Simulation summary

| compound | space group | functional | remark | m_e* [m_e] |
|---|---|---|---|---|
| Sr2Ca4GeO8 | No. 139 | r2SCAN meta-GGA | - | 0.41 |
| CuAgCdGeS2Te2 | C2 | HSE06 hybrid DFT | - | 0.12 |
| Cd2Zn3S4Se | No. 119 | r2SCAN meta-GGA | - | 0.17 |
| Mo3WN8 | No. 187 | optB86b-vdW | doubtful | 0.63 |
| Ag2NaAsSe4 | No. 82 | HSEsol | - | 0.17 |
| SrCaMgBiSb | Cmc21 | DFT-LDA | - | 0.26 |
| Bi4Te4I3Cl | No. 8 | r²SCAN+D3(BJ) | - | 0.27 |
| LiZn2GaO4 | No. 121 | DFT (PBEsol) | - | 0.27 |